Calculated properties

When a (110)-oriented surface of galena (lead(II) sulfide) (10.4-Å-thick slab) is calculated with DFT (PBEsol), the electron work function is 4.3 eV. Experiment gives PbS (Fm-3m) a work function of 4.8 eV.
We ran DFT (PBEsol) on a WTi2VC4(010) slab (space group C2/m) (4.5-Å-thick slab) and found that its D(E) averaged from about 0.2 eV below to about 0.2 eV above E_F is 0.538 states/eV per atom.
We ran r2SCAN meta-GGA on Zr3SeS (space group Cmcm) and found that its mean S–neighbor distance (5 nearest neighbors) is 2.657 Å.
We ran optPBE-vdW on V_Cu^0 in a sheet of CuI (copper iodide) (I-rich environment, 36 atoms per supercell) (remark: doubtful: it includes the strain energy of another functional's geometry) and found that its ΔE_f is -0.7 eV.